* W4PS5Se2 (Cm, monoclinic), two solute atoms far from each other: PBE+D3(BJ) pair association energy (negative favors association) 0.115 eV